Calculated properties

[DFT-r2SCAN] ScPd2B in P6222: density = 7.50 g/cm³, energy above competing phases = 151 meV/atom, cohesive energy = 5.27 eV/atom, states at Fermi level = 0.19 per eV per atom